compound  case  method  remark  result
an isolated pair of neutral Ni and Pt atoms  lowest electronic state found, head-on collision, by centre-of-mass energy  scalar-relativistic PBE0  not checked against measurements  distance of closest approach (at 300 eV) 0.868 Å; distance of closest approach (at 1000 eV) 0.654 Å; distance of closest approach (at 3000 eV) 0.480 Å
fragmentation of gaseous SiH3(SH) into SiH3 and SH⁻ upon electron capture  -  PBE0-D3(BJ)//ωB97X-D3(BJ)  not checked against measurements  thermochemical threshold energy at 0 K 1.45 eV
a-SiO2 with a surface OH coverage of 4.1 per nm²  tricarbonyl(trimethylenemethane)ruthenium adsorbed on a full inhibitor layer of acetic acid (bound by AcOH + OH* → C2H3O2* + H2O; 3.4 per nm²), 1.45 nm² surface unit cell, gas-phase pressure of 10 Pa  transition-state theory on r2SCAN+rVV10  not checked against measurements; one patch of a glass that a learned potential made; the slab has a lower form; with estimated vibrations  log10 of the equilibrium fractional coverage by the intact molecule, ignoring reactions (250 °C) -8.6
aqueous oxidation of the Si-Sb bond of SiH2(OH)-SbH2 (a cluster model of antimony-doped silicon) by H2O2  stepwise oxidative pathway, 1 M etchant, 3 added explicit waters  ωB97M-V/SMD//B3LYP-D4  this method missed its lab check; in ωB97M-V/SMD it lies below a neighboring minimum, so is no barrier from that side  Gibbs energy of the first transition state relative to the separated reactants (Si-O forms and H transfer, 25 °C) 75.8 kJ/mol